First-principles data

ZnCd3Se4 (I-42m); r2SCAN+D4; Hill shear modulus 14.78 GPa; Young's modulus (Voigt–Reuss–Hill average) 37.79 GPa
rhombohedral Zn2Ga3AlO8 (#166); DFT-PBEsol; formation energy from the elements -2.09 eV atom⁻¹
cubic MoO2 (molybdenum dioxide) (#227), (0 0 1) surface plane, 6.1 Å slab; DFT-r2SCAN; N(E) within ~0.2 eV of E_F 0.349 states/eV per atom
hexagonal TaNbN2 (#187), (11-20) surface plane, 5.8 Å slab; DFT (LDA); N(E) within ~0.2 eV of E_F 0.625 states/eV per atom
monoclinic PbSi3C3Sn (#6); DFT-PBE; formation energy from the elements 0.29 eV atom⁻¹
IrPtSi2 (P21/m), In substituting for Ir, 1 in 8; DFT-PBEsol; N(E) within ~0.4 eV of E_F 0.217 states/eV per atom
tetragonal BaAl4 (#139), v(Ba)^{×}, 45-atom simulation cell; DFT-r2SCAN; average outward movement of the atoms coordinating the defect site -0.045 Å; largest host-atom relaxation distance 0.066 Å
trigonal Nb2W2SSe7 (#156), v(Nb)^{×} (site 1 of 2), 48-atom simulation cell; PBE+D3(BJ); average outward movement of the atoms coordinating the defect site 0.000 Å; largest host-atom relaxation distance 0.062 Å
trigonal InAlPAs (#156), v(As)^{×} (site 3 of 3), 36-atom simulation cell; DFT-HSE06 (remark: doubtful: differences from other cells or methods may come from unequal k-meshes, smearings or other settings); calculated largest eigenvalue gap in the neighborhood of the Fermi level 0.393 eV; total magnetic moment per cell 1 μ_B; maximum local spin moment 0.077 μ_B
orthorhombic GaAlP2 (#26); DFT-PBEsol; average volume per atom 20.3 Å3/atom
monoclinic Ge4S3Se5 (#5); DFT-PBE; average volume per atom 27.9 Å3/atom
B1 cadmium oxide; DFT-HSE06; calculated largest eigenvalue gap in the neighborhood of the Fermi level 0.927 eV; calculated gap between the highest occupied and lowest unoccupied levels 0.927 eV [measured: optical gap = 2.29 eV (polycrystal, direct, Burstein-shifted, electron concentration 0.9 to 1.6e20 cm-3, photocurrent quantum yield spectra)]
trigonal In2TeSe (#156), 2D form, 1 monolayer; DFT (LDA); calculated VBM–CBM gap 1.02 eV
rhombohedral NbTi3C4 (#166), P(C) (next to 6 Ti), 1-in-16 replacement; SCAN (remark: doubtful: it includes the strain energy of another functional's geometry); energy of substitution 1.06 eV
orthorhombic HfZr2N3 (#71), (0 0 1) surface plane, 9.6 Å slab; vdW-DF-cx (remark: doubtful: it includes the strain energy of another functional's geometry); specific surface energy 3.06 J m⁻²
L10 PdAu (#123); DFT-PBE; Hill shear modulus 41.62 GPa; Young's modulus (Voigt–Reuss–Hill average) 114.6 GPa; enthalpy of mixing ΔH_mix with respect to pure Fm-3m palladium and Fm-3m gold -79.34 meV/atom; polycrystalline Poisson's ratio ν (Hill average) 0.377; polycrystalline longitudinal sound velocity 3.722 km/s; shear sound speed (polycrystalline) 1.655 km/s
trigonal AuInTe2 (#156); DFT (LDA); N(E) within ~0.2 eV of E_F 0.245 states/eV per atom
trigonal PbSiN2 (#156), 2D form, layer count 3; DFT (LDA) (remark: doubtful); E_vac − E_F 6.21 eV
bcc molybdenum, (0 0 1) surface plane, 6.3 Å slab; PET-MAD-S 1.6 (machine-learned potential); specific surface energy 3.36 J m⁻² [measured: Mo (Im-3m): mean surface energy = 1.96 J/m² (at melting point)]
orthorhombic Pt2GeSi (#31), Ga(Ge), 1-in-8 replacement; DFT-PBEsol; lattice parameter along the a axis 3.609 Å; unit-cell edge length b 5.709 Å; length of lattice vector c 6.012 Å; mean distance between the dopant and its 8 nearest neighbours 2.674 Å; change in average atomic volume -0.345 %
trigonal Mg2CdZn3Te6 (#156), Sb(Te) (site 4 of 6), 16.7% Sb-doped; DFT-PBEsol; lattice parameter along the a axis 4.396 Å; length of lattice vector c 21.93 Å; mean distance between the dopant and its 4 nearest neighbours 2.648 Å; change in average atomic volume -0.494 %
CdHg4S5 (I-4m2), neutral Cd interstitial, 30-atom cell; DFT-PBEsol; largest host-atom relaxation distance 1.890 Å
GaAl4P5 (Imm2), neutral P vacancy (next to 3 Al and 1 Ga), 30-atom cell, from the pure elements; PET-OMat-S (machine-learned potential); formation energy E_f 3.67 eV
hexagonal TaTe2 (tantalum ditelluride) (#186), 2D form, layer count 2; DFT (LDA); N(E) within ~0.2 eV of E_F 0.903 states/eV per atom